Simulation summary

Task: estimate the PBE result for CdHgTe2 (P-6m2) (at 0.5 GPa) (remark: doubtful).
Answer: N(E) within ~0.2 eV of EF 0.244 states/eV per atom

Task: estimate the LDA result for TiCrN2 (P4/mmm).
Answer: N(E) within ~0.2 eV of EF 0.532 states/eV per atom, average electron speed at the Fermi level 4.087 10⁵ m/s, spin polarization near the Fermi level 25.60 % and highest spin moment of any atom 2.007 μ_B

Q: What does revTPSS give for HfAgGa2 (P4/mmm, No. 123) (-1.5% isotropic strain within the (001) plane)?
A: The N(E) within ~0.2 eV of EF is 0.319 states/eV per atom and the average electron speed at the Fermi level is 7.207 10⁵ m/s.

Task: estimate the PW91 result for Sr2TiNbO6 (P4/mmm, No. 123).
Answer: N(E) within ~0.2 eV of EF 0.206 states/eV per atom

Q: What does RPBE+D3 give for AgSn2 (P6/mmm, No. 191) (under 6 GPa)?
A: The N(E) within ~0.2 eV of EF is 0.383 states/eV per atom.

Q: What does rVV10 give for ordered Sn0.25Ge0.625Si0.125 (R3m, No. 160) (remark: doubtful)?
A: The N(E) within ~0.2 eV of EF is 0.059 states/eV per atom.

Task: estimate the LDA result for Mo6RuNi (Pm-3, No. 200) (uniaxial strain ε = -4.5% along [001]).
Answer: N(E) within ~0.2 eV of EF 1.235 states/eV per atom

Task: estimate the LDA result for D022-TiGa3 (I4/mmm, No. 139).
Answer: N(E) within ~0.2 eV of EF 0.341 states/eV per atom and average electron speed at the Fermi level 5.730 10⁵ m/s